Computed values

Q: What does r2SCAN+D4 give for rhombohedral S (022̄1) (space group R3̄, rhombohedral)?
A: The surface energy is 0.15 J/m².